Calculated properties

## w-BN (P63mc), +2.25% shear strain between [11-20] and [1-100]
DFT-HSE06 results
frequency of the lowest Γ-point optical mode (negative values denote imaginary frequencies): 486.6 1/cm